{"formula": "tetragonal Cu3AsS4", "sg": "I-42m", "xc": "r2SCAN+rVV10", "formation energy from the elements [eV atom⁻¹]": -0.34, "experiment": "Cu3AsS4 (phase not stated): formation enthalpy = -172.2 kJ/mol (298 K, EMF)"}
{"formula": "orthorhombic Lu2SSe2", "sg": "Immm", "xc": "LDA", "formation energy from the elements [eV atom⁻¹]": -1.91}
{"formula": "monoclinic Sc3Se2S2", "sg": "C2/m", "case": "+2% biaxial strain in the (001) plane", "xc": "r²SCAN", "longest S bond length in the first coordination shell [Å]": 2.661, "relative change in the (001) interplanar spacing [%]": -0.941}
{"formula": "monoclinic ordered In0.6Ga0.4P0.4Sb0.6", "sg": "C2", "xc": "HSE06", "calculated bandgap [eV]": 0.82}